Crystal & Symmetry & System & Theory & Remark & Surface formation energy [J m-2] \\
\hline
YFe3Si2 & P6/mmm & (11-20) surface & DFT-r2SCAN & - & 2.07 \\
SnRh₂As(010) slab & P2₁/c & - & r2SCAN+rVV10 & - & 1.54 \\
Al₃GaN₄(001) slab & Pm & - & DFT-r2SCAN & - & 2.17 \\
Rh₂TiScSbTe(110) slab & P4̄m2 & - & DFT-r2SCAN & - & 1.41 \\
In₇Pd₁₆Zr₆(331) slab & Fm3̄m & - & DFT-r2SCAN & - & 1.30 \\
YSi₃(131) slab & Cmcm & - & r2SCAN+rVV10 & - & 1.14 \\
LiPO3NH3 & R3 & (21-31) surface & DFT-r2SCAN & - & 0.49 \\
KSc2NbS4 & P2/c & (100) surface & DFT-r2SCAN & perhaps lowered by a distortion & 0.75 \\
GaCu₃Mg₂(011̄2) slab & R3̄m & - & DFT-r2SCAN & - & 1.41 \\
Ga₂ZnTi(112) slab & P4/mmm & - & DFT-r2SCAN & - & 1.25 \\
PbHg10Ge4Te20 & I-4 & (103) surface & DFT-r2SCAN & perhaps lowered by a distortion & 0.26 \\
AgGaSe2 & P-4m2 & (001) surface & r2SCAN+rVV10 & may be polar & 1.14 \\
SrZn11 & I41/amd & (112) surface & DFT-r2SCAN & - & 1.15 \\
LiTa4Os5 & C2/m & (31-1) surface & DFT-r2SCAN & - & 3.10 \\
Mg₃TeSe₂(011̄3) slab & P3̄m1 & - & DFT-r2SCAN & - & 0.40 \\
NiIr & Pnma & (010) surface & DFT-r2SCAN & - & 2.18 \\
GaTaAs(114) slab & I4/mmm & - & DFT-r2SCAN & - & 1.40 \\
Ag₂Y₄Sb(103) slab & I4̄2d & - & r2SCAN+rVV10 & - & 1.14 \\
Fe₃Te₄(211) slab & Fd3̄m & - & DFT-r2SCAN & - & 0.37 \\
NiScNd(001) slab & Pnma & non-spin-polarized & r2SCAN+rVV10 & - & 1.28 \\
Co₄GeSi₇(221) slab & P4̄3m & non-spin-polarized & DFT-r2SCAN & - & 1.73 \\
Sc₂BaTeSe₃(130) slab & Cmcm & - & DFT-r2SCAN & - & 0.39 \\
Zr₂CeN₄(312̄) slab & C2/m & - & DFT-r2SCAN & - & 1.23 \\
Ru₅WSc₄(211) slab & P4/m & - & DFT-r2SCAN & - & 2.33 \\
Pb₂MoO₈S(100) slab & I4̄ & - & r2SCAN+rVV10 & - & 0.69 \\
Mo₆Ti₉N₁₄(101̄3) slab & P6₃/mcm & - & DFT-r2SCAN & - & 2.23 \\
PdP₄F₁₂(100) slab & I4̄3m & - & r2SCAN+rVV10 & - & 0.12 \\
Pb₁₅Zr₁₆O₄₈Te(010) slab & C2 & - & DFT-r2SCAN & - & 1.02 \\
Ga₄GeSb₂Te(102) slab & I4̄2m & - & r2SCAN+rVV10 & - & 0.72 \\
inverse spinel magnesium orthotitanate(001) slab & Imma & - & DFT-PBEsol & - & 1.00 \\
WTaC₂(101̄2) slab & P6₃/mmc & - & DFT-r2SCAN & - & 2.98 \\
HfGdLa₂O₅N(010) slab & Cmc2₁ & - & DFT-r2SCAN & - & 1.14 \\